- Ni3Mn3N2 [C2]: r²SCAN Γ-point spin-phonon shift 98 cm⁻¹, lowest zone-center optical mode frequency found in either magnetic configuration 86 cm⁻¹